Relaxed structures from a DFT study of O on As's site at the coherent twin boundary on (111) in GaAs (F-43m); a rotation twin

They can include metastable forms, forms that only their symmetry keeps from distorting, and reference structures, such as a clean host or a free molecule. Many lattices were held, and may come from another functional. Learned potentials proposed many of the starting structures, and made any amorphous part.

A periodic cell with the fault and a point defect at one site (119 As, 120 Ga and 1 O atoms, charge +1), relaxed in r2SCAN:
240
Lattice="12.0318 -6.9465 0 0 13.8931 0 0 0 32.7749" pbc="T T T"
Ga 0.001 13.749 0.287
O 0 13.443 2.287
As 6.017 -3.466 2.435
As 9.979 -3.44 2.426
As 3.878 -0.004 2.433
As 7.973 0.025 2.438
As 2.053 3.505 2.426
As 6.014 3.481 2.435
As 10.059 3.478 2.417
As 0 6.937 2.437
As 8.153 6.942 2.434
As 4.058 6.971 2.439
As 1.973 10.424 2.416
Ga 10.308 5.829 3.101
Ga 1.725 12.775 3.102
Ga 5.943 -1.148 3.262
Ga 9.995 -1.106 3.276
Ga 4.025 2.3 3.276
Ga 8.026 2.352 3.262
Ga 2.036 5.84 3.276
Ga 6.089 5.798 3.262
Ga 0 9.244 3.254
Ga 8.008 9.247 3.275
Ga 4.006 9.298 3.261
Ga 0 2.749 3.41
As 1.927 -1.11 5.599
As 10.102 5.837 5.598
As 8.012 -4.608 5.715
As 6 -1.128 5.705
As 10.012 -1.129 5.721
As 4.017 2.339 5.716
As 8.029 2.343 5.705
As 12.03 2.339 5.706
As 2.016 5.817 5.721
As 6.028 5.819 5.705
As 3.999 9.29 5.705
As 12.03 -4.609 5.766
Ga 3.966 -2.27 6.47
Ga 8.005 -2.292 6.542
Ga 2.028 1.162 6.531
Ga 6.023 1.187 6.541
Ga 10.03 1.19 6.544
Ga 4.024 4.654 6.543
Ga 8.063 4.677 6.47
Ga 12.03 4.656 6.545
Ga 1.998 8.136 6.544
Ga 6.006 8.133 6.541
Ga 10.001 8.109 6.531
Ga 12.03 -2.251 6.559
As 10.022 -5.778 8.994
As 3.984 -2.285 8.955
As 8.01 -2.299 9.004
As 12.028 -2.297 9.016
As 2.003 1.168 8.994
As 6.018 1.18 9.002
As 10.024 1.175 9.005
As 4.015 4.648 9.004
As 12.028 4.646 9.004
As 8.041 4.662 8.955
As 2 8.121 9.005
As 6.006 8.126 9.002
Ga 8.015 -4.617 9.823
Ga 12.028 -4.621 9.82
Ga 1.997 -1.143 9.829
Ga 5.996 -1.142 9.81
Ga 10.014 -1.139 9.83
Ga 4.009 2.33 9.823
Ga 8.024 2.348 9.812
Ga 12.028 2.33 9.831
Ga 2.01 5.807 9.83
Ga 6.029 5.805 9.81
Ga 10.027 5.803 9.829
Ga 4 9.295 9.812
As 8.019 -4.622 12.275
As 12.029 -4.622 12.272
As 2.002 -1.148 12.279
As 6.006 -1.149 12.265
As 10.022 -1.147 12.28
As 4.007 2.324 12.275
As 8.018 2.334 12.266
As 12.028 2.327 12.281
As 2.003 5.799 12.28
As 6.019 5.798 12.265
As 10.023 5.799 12.279
As 4.008 9.28 12.266
Ga 12.028 -6.937 13.098
Ga 6.012 -3.463 13.095
Ga 10.023 -3.465 13.097
Ga 4.007 0.009 13.099
Ga 8.012 0.013 13.086
Ga 12.028 0.01 13.1
Ga 2.002 3.481 13.098
Ga 6.012 3.484 13.095
Ga 10.022 3.483 13.1
Ga 4.012 6.96 13.086
Ga 8.018 6.956 13.099
Ga 2.003 10.429 13.1
As 8.017 0.005 15.545
As 4.011 6.952 15.545
As 12.03 -6.943 15.553
As 6.015 -3.47 15.551
As 10.025 -3.47 15.552
As 4.009 0.003 15.554
As 12.03 0.004 15.555
As 2.003 3.476 15.553
As 6.014 3.477 15.551
As 10.024 3.477 15.555
As 8.019 6.95 15.553
As 2.004 10.423 15.555
Ga 10.024 -5.787 16.373
Ga 4.01 -2.313 16.374
Ga 8.019 -2.311 16.37
Ga 12.03 -2.313 16.374
Ga 2.003 1.16 16.373
Ga 6.014 1.16 16.374
Ga 10.022 1.16 16.373
Ga 4.009 4.636 16.37
Ga 8.018 4.634 16.374
Ga 12.03 4.634 16.374
Ga 2.006 8.106 16.373
Ga 6.013 8.107 16.374
As 8.022 -2.318 18.828
As 2.006 1.154 18.83
As 6.017 1.153 18.831
As 10.025 1.154 18.831
As 0.001 4.627 18.83
As 4.011 4.628 18.829
As 8.021 4.627 18.831
As 2.008 8.1 18.831
As 6.016 8.1 18.831
As 10.027 8.101 18.83
As 0 11.575 18.83
As 4.012 11.574 18.831
Ga 0 2.311 19.648
Ga 4.011 2.311 19.647
Ga 10.026 5.784 19.648
Ga 0 9.258 19.647
Ga 8.021 9.258 19.646
Ga 2.006 12.731 19.648
Ga 6.016 -1.164 19.651
Ga 10.027 -1.163 19.65
Ga 8.02 2.312 19.652
Ga 2.005 5.784 19.65
Ga 6.016 5.783 19.651
Ga 4.012 9.259 19.652
As 6.019 -1.17 22.11
As 10.03 -1.169 22.108
As 0.003 2.305 22.105
As 4.012 2.305 22.105
As 8.022 2.308 22.11
As 2.008 5.778 22.108
As 6.019 5.777 22.11
As 10.029 5.78 22.106
As 0.003 9.254 22.105
As 4.016 9.255 22.11
As 8.026 9.251 22.105
As 2.009 12.726 22.106
Ga 10.03 -3.487 22.93
Ga 4.013 -0.01 22.93
Ga 8.024 -0.01 22.927
Ga 2.008 3.46 22.93
Ga 6.013 3.459 22.936
Ga 10.029 3.464 22.93
Ga 0.003 6.939 22.929
Ga 4.013 6.936 22.927
Ga 8.024 6.936 22.93
Ga 2.007 10.411 22.93
Ga 6.025 10.406 22.936
Ga 0.003 13.882 22.926
As 10.034 -3.493 25.405
As 4.015 -0.019 25.405
As 8.026 -0.016 25.398
As 6.007 3.449 25.414
As 2.008 3.453 25.405
As 10.03 3.46 25.405
As 0.005 6.936 25.403
As 4.016 6.931 25.398
As 8.025 6.928 25.405
As 2.011 10.406 25.405
As 6.034 10.396 25.414
As 0.005 13.876 25.401
Ga 6.024 -1.178 26.217
Ga 10.032 -1.174 26.211
Ga 0.005 2.293 26.224
Ga 4 2.288 26.244
Ga 8.023 2.299 26.216
Ga 2.01 5.772 26.211
Ga 6.018 5.768 26.217
Ga 10.033 5.775 26.222
Ga 4.019 9.246 26.216
Ga 8.042 9.235 26.243
Ga 0.005 9.253 26.225
Ga 2.009 12.722 26.222
As 6.023 -1.184 28.674
As 10.029 -1.18 28.667
As 0.004 2.29 28.691
As 3.984 2.274 28.716
As 8.02 2.294 28.673
As 2.011 5.766 28.667
As 6.017 5.763 28.675
As 10.031 5.767 28.686
As 4.02 9.24 28.673
As 8.055 9.221 28.715
As 0.004 9.251 28.689
As 2.009 12.714 28.686
Ga 8.029 -2.342 29.487
Ga 6.016 1.132 29.487
Ga 10.028 1.134 29.477
Ga 0.004 4.614 29.477
Ga 4.011 4.604 29.487
Ga 8.022 4.607 29.49
Ga 2.013 8.08 29.478
Ga 6.025 8.079 29.487
Ga 0.004 11.573 29.505
Ga 4.019 11.554 29.49
Ga 1.968 1.111 29.557
Ga 10.072 8.058 29.556
As 8.026 -2.347 31.947
As 6.019 1.134 31.945
As 10.022 1.121 31.935
As 0.002 4.618 31.937
As 4.01 4.598 31.947
As 8.027 4.615 31.947
As 2.015 8.066 31.935
As 6.018 8.081 31.945
As 4.01 11.562 31.947
As 0.003 11.542 31.981
As 1.941 1.089 32.062
As 10.093 8.037 32.06
Ga 10.043 -3.499 32.738
Ga 1.993 3.447 32.738
Ga 10.024 3.427 32.744
Ga 2.013 10.373 32.744
Ga 4.014 -0.01 32.763
Ga 8.02 -0.028 32.759
Ga 6.024 3.451 32.753
Ga 0.003 6.932 32.754
Ga 4.018 6.918 32.759
Ga 8.023 6.936 32.763
Ga 6.013 10.398 32.753

A periodic cell with the fault and a point defect at one site (119 As, 120 Ga and 1 O atoms, charge +1), relaxed in r2SCAN:
240
Lattice="12.0318 -6.9465 0 0 13.8931 0 0 0 32.7749" pbc="T T T"
As 10.024 -3.475 2.446
As 4.008 -0.003 2.445
As 12.028 -0.001 2.447
As 2.002 3.472 2.445
As 6.011 3.47 2.446
As 10.023 3.472 2.446
As 8.018 6.944 2.446
As 12.028 6.945 2.446
As 2.002 10.418 2.446
As 6.014 10.417 2.447
As 8.018 -0.004 2.454
As 4.006 6.946 2.454
Ga 12.029 -4.633 3.26
Ga 6.009 -1.163 3.267
Ga 10.026 -1.162 3.268
Ga 4.004 2.312 3.263
Ga 8.017 2.315 3.263
Ga 12.028 2.315 3.264
Ga 1.998 5.785 3.267
Ga 6.013 5.786 3.263
Ga 10.023 5.787 3.263
Ga 4.007 9.264 3.268
Ga 8.019 9.259 3.264
Ga 2.002 12.733 3.26
As 12.023 -4.64 5.721
As 5.999 -1.168 5.728
As 10.023 -1.169 5.73
As 3.997 2.308 5.722
As 8.014 2.312 5.722
As 12.024 2.313 5.723
As 1.988 5.779 5.728
As 6.01 5.784 5.722
As 10.019 5.784 5.723
As 4 9.265 5.73
As 8.015 9.256 5.723
As 1.994 12.732 5.721
Ga 8.01 -2.32 6.541
Ga 1.991 1.149 6.547
Ga 6.006 1.151 6.534
Ga 10.019 1.151 6.539
Ga 4.001 4.626 6.534
Ga 8.017 4.628 6.548
Ga 12.024 4.63 6.546
Ga 1.996 8.097 6.541
Ga 6.006 8.101 6.539
Ga 10.022 8.098 6.546
Ga 12.022 -2.337 6.567
Ga 3.987 11.58 6.567
As 8.001 -2.324 9.013
As 1.988 1.148 9.03
As 6.001 1.148 9.005
As 10.016 1.144 9.011
As 3.995 4.623 9.005
As 8.016 4.628 9.028
As 12.017 4.622 9.025
As 1.988 8.091 9.013
As 5.999 8.101 9.011
As 10.012 8.096 9.025
As 12.016 -2.361 9.055
As 3.963 11.586 9.055
Ga 5.994 -1.166 9.828
Ga 10.011 -1.173 9.828
Ga 4 2.309 9.818
Ga 8.006 2.302 9.818
Ga 12.017 2.303 9.832
Ga 1.988 5.774 9.828
Ga 5.997 5.782 9.818
Ga 10.026 5.789 9.845
Ga 3.99 9.256 9.828
Ga 8.003 9.256 9.832
Ga 12.016 -4.689 9.898
Ga 1.947 12.75 9.898
As 5.99 -1.17 12.286
As 10.01 -1.167 12.283
As 4.003 2.311 12.276
As 7.996 2.292 12.273
As 12.02 2.312 12.287
As 1.982 5.773 12.286
As 5.983 5.778 12.273
As 9.996 5.771 12.319
As 3.994 9.252 12.283
As 8.013 9.253 12.287
As 12.009 -4.72 12.4
As 1.917 12.76 12.401
Ga 10.021 -3.476 13.101
Ga 3.984 0.001 13.077
Ga 8.002 -0.017 13.097
Ga 12.013 -0.004 13.091
Ga 1.993 3.449 13.077
Ga 9.991 3.447 13.083
Ga 6.007 3.468 13.092
Ga 3.987 6.938 13.097
Ga 7.981 6.929 13.083
Ga 2 10.416 13.101
Ga 6.003 10.405 13.091
Ga 11.907 6.875 13.4
O 11.637 6.718 15.398
As 10.092 -3.589 15.546
As 6.024 -3.467 15.548
As 4.064 -0.023 15.54
As 2.012 3.531 15.54
As 10.015 3.503 15.53
As 8.041 6.921 15.53
As 0.01 6.95 15.548
As 1.938 10.534 15.546
As 8.069 -0.028 15.552
As 6.01 3.47 15.55
As 4.01 7.002 15.552
Ga 11.926 4.893 16.214
Ga 10.201 7.881 16.214
Ga 8.069 -2.373 16.375
Ga 12.014 -2.31 16.391
Ga 6.079 1.158 16.389
Ga 10.057 1.18 16.376
Ga 8.007 4.623 16.369
Ga 4.042 4.685 16.389
Ga 6.051 8.12 16.376
Ga 1.979 8.174 16.375
Ga 4.007 11.559 16.391
Ga 2.386 1.377 16.526
As 10.111 -5.829 18.711
As 0.007 11.671 18.712
As 4.039 -2.31 18.833
As 8.057 -2.312 18.82
As 6.051 1.164 18.836
As 10.049 1.182 18.821
As 8.044 4.644 18.823
As 0.019 4.653 18.833
As 4.033 4.659 18.836
As 2.026 8.134 18.82
As 6.048 8.112 18.822
As 2.029 1.172 18.882
Ga 8.087 -4.645 19.58
Ga 12.027 -4.606 19.639
Ga 6.048 -1.157 19.65
Ga 2.022 5.816 19.65
Ga 0.021 9.325 19.58
Ga 2.025 12.719 19.639
Ga 10.047 -1.134 19.651
Ga 8.05 2.337 19.655
Ga 4.071 2.351 19.669
Ga 6.049 5.803 19.655
Ga 10.051 5.803 19.652
Ga 4.041 9.269 19.651
As 8.067 -4.634 22.05
As 6.041 -1.152 22.096
As 2.019 -1.147 22.088
As 10.046 -1.142 22.097
As 0.016 2.322 22.088
As 4.033 2.328 22.111
As 8.043 2.328 22.102
As 2.023 5.808 22.096
As 6.038 5.802 22.102
As 10.046 5.8 22.097
As 0.02 9.303 22.051
As 4.034 9.271 22.097
Ga 6.055 -3.476 22.901
Ga 10.046 -3.462 22.919
Ga 0.015 0.009 22.925
Ga 4.03 0.002 22.919
Ga 8.041 0.013 22.928
Ga 2.017 3.489 22.919
Ga 6.042 3.488 22.933
Ga 10.05 3.486 22.923
Ga 0.017 6.981 22.901
Ga 4.031 6.957 22.928
Ga 8.044 6.96 22.923
Ga 2.025 10.431 22.919
As 6.039 -3.471 25.373
As 10.041 -3.464 25.385
As 0.015 0.009 25.39
As 4.024 0.006 25.386
As 8.035 0.009 25.391
As 2.017 3.482 25.386
As 6.03 3.482 25.396
As 10.043 3.482 25.389
As 0.014 6.965 25.373
As 4.025 6.954 25.391
As 8.037 6.957 25.389
As 2.02 10.428 25.385
Ga 8.038 -4.623 26.215
Ga 2.02 -1.151 26.212
Ga 6.031 -1.156 26.207
Ga 10.044 -1.146 26.206
Ga 0.013 2.325 26.212
Ga 4.022 2.322 26.212
Ga 8.037 2.324 26.215
Ga 2.015 5.801 26.207
Ga 6.031 5.799 26.215
Ga 10.041 5.797 26.213
Ga 0.015 9.272 26.215
Ga 4.029 9.271 26.206
As 8.029 -4.626 28.668
As 2.013 -1.154 28.666
As 6.023 -1.155 28.662
As 10.036 -1.152 28.661
As 0.007 2.321 28.666
As 4.018 2.32 28.665
As 8.03 2.32 28.668
As 2.011 5.794 28.662
As 6.024 5.794 28.668
As 10.034 5.793 28.666
As 0.008 9.267 28.668
As 4.02 9.268 28.661
Ga 10.034 -5.784 29.486
Ga 4.019 -2.312 29.486
Ga 8.03 -2.309 29.484
Ga 2.012 1.162 29.486
Ga 6.024 1.16 29.484
Ga 10.034 1.161 29.487
Ga 0.007 4.636 29.486
Ga 4.017 4.637 29.484
Ga 8.029 4.635 29.488
Ga 2.015 8.109 29.484
Ga 6.023 8.11 29.487
Ga 0.008 11.582 29.486
As 10.029 -5.787 31.943
As 4.014 -2.315 31.943
As 8.024 -2.313 31.943
As 2.008 1.159 31.943
As 6.019 1.158 31.942
As 10.028 1.158 31.945
As 0.002 4.633 31.943
As 4.012 4.634 31.942
As 8.023 4.632 31.944
As 2.009 8.106 31.943
As 6.017 8.106 31.945
As 0.003 11.579 31.943
Ga 6.019 -3.472 32.763
Ga 10.029 -3.472 32.761
Ga 0.002 0.001 32.762
Ga 4.013 0.001 32.761
Ga 8.023 0 32.767
Ga 2.007 3.475 32.761
Ga 6.016 3.474 32.761
Ga 10.029 3.474 32.762
Ga 0.002 6.948 32.763
Ga 4.012 6.948 32.767
Ga 8.023 6.948 32.762
Ga 2.008 10.421 32.762

A periodic cell with the fault and a point defect at one site (119 As, 120 Ga and 1 O atoms, charge +1), relaxed in r2SCAN:
240
Lattice="12.0318 -6.9465 0 0 13.8931 0 0 0 32.7749" pbc="T T T"
As 6.018 -3.476 2.445
As 10.027 -3.475 2.443
As 4.012 -0.002 2.443
As 2.006 3.472 2.443
As 6.015 3.471 2.444
As 10.027 3.471 2.443
As 0.001 6.946 2.445
As 8.022 6.944 2.443
As 2.006 10.418 2.443
As 0.001 13.891 2.443
As 8.022 -0.002 2.452
As 4.011 6.945 2.453
Ga 8.024 -4.634 3.262
Ga 2.007 -1.16 3.257
Ga 6.014 -1.161 3.265
Ga 10.03 -1.161 3.265
Ga 0.001 2.314 3.258
Ga 4.01 2.313 3.261
Ga 8.022 2.318 3.265
Ga 2.003 5.786 3.265
Ga 6.02 5.785 3.265
Ga 10.027 5.787 3.258
Ga 0.001 9.262 3.262
Ga 4.012 9.264 3.265
As 8.024 -4.634 5.722
As 2.004 -1.158 5.719
As 6.01 -1.161 5.727
As 10.032 -1.163 5.727
As 0.001 2.312 5.719
As 4.009 2.313 5.722
As 8.023 2.321 5.727
As 2.001 5.783 5.727
As 6.023 5.785 5.727
As 10.029 5.788 5.719
As 0.001 9.263 5.722
As 4.01 9.267 5.727
Ga 10.031 -5.792 6.542
Ga 8.021 -2.316 6.539
Ga 2.003 1.154 6.542
Ga 6.018 1.158 6.539
Ga 10.028 1.155 6.539
Ga 4.013 4.63 6.539
Ga 2.006 8.102 6.539
Ga 6.016 8.105 6.539
Ga 0.001 11.581 6.542
Ga 4.001 -2.31 6.561
Ga 0.001 4.617 6.561
Ga 8.034 4.637 6.561
As 10.026 -5.789 9.023
As 3.986 -2.302 9.049
As 8.017 -2.316 9.012
As 2.007 1.157 9.022
As 6.019 1.16 9.012
As 10.029 1.152 9.012
As 0 4.601 9.049
As 4.016 4.63 9.012
As 8.046 4.644 9.049
As 2.004 8.099 9.012
As 6.013 8.107 9.012
As 0 11.575 9.023
Ga 8.016 -4.629 9.829
Ga 6.012 -1.155 9.829
Ga 10.025 -1.164 9.829
Ga 4.015 2.317 9.829
Ga 8.026 2.315 9.829
Ga 2.007 5.783 9.829
Ga 6.019 5.792 9.829
Ga 0 9.255 9.829
Ga 4.005 9.262 9.829
Ga 1.968 -1.138 9.873
Ga 0 2.272 9.873
Ga 10.063 5.809 9.873
As 8.024 -4.633 12.284
As 6.017 -1.158 12.286
As 10.025 -1.157 12.285
As 4.008 2.313 12.284
As 8.021 2.313 12.285
As 2.006 5.789 12.285
As 6.014 5.788 12.285
As 0 9.264 12.284
As 4.011 9.26 12.286
As 1.968 -1.137 12.372
As 0 2.272 12.372
As 10.063 5.809 12.372
Ga 6.018 -3.476 13.093
Ga 10.026 -3.469 13.096
Ga 4.015 -0.003 13.096
Ga 8.021 -0.001 13.104
Ga 2.005 3.477 13.096
Ga 6.014 3.471 13.092
Ga 10.022 3.469 13.096
Ga 0 6.948 13.093
Ga 4.01 6.945 13.105
Ga 8.016 6.943 13.096
Ga 2.009 10.416 13.096
Ga -0.001 13.892 13.37
As 10.082 -3.542 15.543
As 3.922 -0.016 15.543
As 1.948 3.405 15.543
As 6.005 3.466 15.547
As 10.056 3.555 15.543
As 8.108 6.93 15.543
As -0.001 6.958 15.548
As 6.026 10.412 15.548
As 1.974 10.502 15.543
As 8.02 -0.001 15.558
As 4.01 6.945 15.558
O 12.028 6.946 15.555
Ga 1.792 1.035 16.286
Ga 12.03 4.874 16.285
Ga 10.238 7.981 16.285
Ga 8.048 -2.352 16.376
Ga 5.97 1.151 16.377
Ga 10.043 1.198 16.376
Ga -0.001 4.64 16.372
Ga 3.982 4.594 16.377
Ga 8.011 4.624 16.372
Ga 1.987 8.144 16.377
Ga 6.06 8.097 16.376
Ga 4.019 11.571 16.372
As 8.033 -2.319 18.82
As 1.945 1.121 18.756
As 6.008 1.146 18.82
As 10.022 1.167 18.82
As 0 4.629 18.822
As 3.999 4.627 18.82
As 8.021 4.629 18.822
As 2.009 8.113 18.82
As 6.023 8.093 18.82
As 10.086 8.068 18.756
As 0 11.645 18.756
As 4.01 11.575 18.822
Ga 6.016 -1.169 19.644
Ga 10.033 -1.155 19.644
Ga 3.984 2.299 19.588
Ga 8.013 2.317 19.644
Ga 1.997 5.792 19.644
Ga 6.015 5.778 19.644
Ga 8.047 9.245 19.589
Ga -0.001 9.29 19.589
Ga 4.018 9.263 19.644
Ga -0.001 2.315 19.651
Ga 10.025 5.786 19.651
Ga 2.006 12.733 19.651
As 6.02 -1.164 22.091
As 10.028 -1.155 22.091
As 0 2.311 22.095
As 3.988 2.3 22.055
As 8.016 2.311 22.091
As 2.004 5.791 22.091
As 6.012 5.782 22.091
As 10.028 5.787 22.095
As 8.043 9.246 22.055
As 0 9.285 22.055
As 4.016 9.258 22.091
As 2.004 12.733 22.095
Ga 10.027 -3.475 22.915
Ga 4.011 -0.005 22.915
Ga 8.021 -0.003 22.92
Ga 2.004 3.472 22.915
Ga 6 3.461 22.9
Ga 10.024 3.47 22.915
Ga 4.01 6.944 22.92
Ga 8.02 6.942 22.915
Ga 0 6.962 22.9
Ga 2.007 10.417 22.915
Ga 6.031 10.408 22.9
Ga 0 13.89 22.926
As 10.026 -3.476 25.382
As 4.012 -0.003 25.382
As 8.022 -0.003 25.384
As 2.006 3.471 25.382
As 6.009 3.466 25.372
As 10.027 3.47 25.382
As 4.011 6.944 25.384
As 8.021 6.944 25.382
As 0 6.952 25.372
As 2.006 10.416 25.382
As 6.024 10.413 25.372
As 0 13.89 25.39
Ga 6.018 -1.164 26.202
Ga 10.03 -1.157 26.203
Ga 0.001 2.315 26.208
Ga 4.01 2.312 26.21
Ga 8.018 2.314 26.202
Ga 2.003 5.789 26.203
Ga 6.015 5.782 26.203
Ga 10.026 5.785 26.208
Ga 0.001 9.261 26.21
Ga 4.015 9.26 26.202
Ga 8.024 9.259 26.21
Ga 2.008 12.732 26.208
As 6.016 -1.162 28.658
As 10.028 -1.16 28.658
As 0 2.314 28.662
As 4.011 2.313 28.663
As 8.02 2.314 28.658
As 2.004 5.787 28.658
As 6.016 5.784 28.658
As 10.026 5.785 28.662
As 0 9.259 28.663
As 4.012 9.26 28.658
As 8.021 9.259 28.663
As 2.006 12.732 28.662
Ga 8.022 -2.317 29.481
Ga 2.006 1.155 29.482
Ga 6.017 1.154 29.48
Ga 10.025 1.155 29.481
Ga 0 4.63 29.482
Ga 4.01 4.63 29.481
Ga 8.021 4.628 29.482
Ga 2.008 8.102 29.481
Ga 6.016 8.1 29.481
Ga 10.027 8.101 29.482
Ga 0.001 11.575 29.482
Ga 4.012 11.574 29.482
As 8.022 -2.316 31.94
As 2.006 1.155 31.939
As 6.017 1.155 31.939
As 10.025 1.155 31.94
As 0 4.63 31.94
As 4.011 4.63 31.94
As 8.021 4.628 31.94
As 2.007 8.101 31.94
As 6.015 8.101 31.94
As 10.027 8.102 31.939
As 0 11.575 31.939
As 4.012 11.575 31.94
Ga 10.027 -3.475 32.758
Ga 4.012 -0.002 32.758
Ga 8.022 -0.002 32.765
Ga 2.006 3.472 32.758
Ga 6.016 3.471 32.759
Ga 10.027 3.471 32.758
Ga 0.001 6.946 32.759
Ga 4.011 6.944 32.765
Ga 8.021 6.944 32.758
Ga 2.006 10.417 32.758
Ga 6.018 10.417 32.759
Ga 0.001 13.891 32.758
